DFT results

When LaPtGaSi (Cmcm, orthorhombic) is calculated with r2SCAN, the L* value is 74, the CIELAB red-green coordinate a* is 1, the CIE b* is 6 and the chroma (C*ab) is 6. When Rb4CeDy3S8 (R-3m) is calculated with r2SCAN+rVV10, the hull distance is 6 meV/atom, the theoretical density is 4.62 g/cm3 and the net magnetic moment excluding Dy 4f moments is 1 μB per formula unit. When CsCl-type PdZn is calculated with r2SCAN, the plasma energy is 7.39 eV, the root-mean-square Fermi velocity is 8.58 ×10⁵ m/s and the interconnect figure of merit ρλ is 8.28 ×10⁻¹⁶ Ω m². We ran r2SCAN on MoRu7 (P-6m2, hexagonal) and found that its reflectivity (450 nm) is 70 %, its reflectivity (550 nm) is 69 %, its reflectivity (633 nm) is 68 % and its reflectivity (650 nm) is 68 %.